Computed values

crystal & space group & method & calculated bandgap [eV] \\
\hline
tantalum molybdenum carbide TaMo3C4 & Pm-3m & r2SCAN & 0.00 \\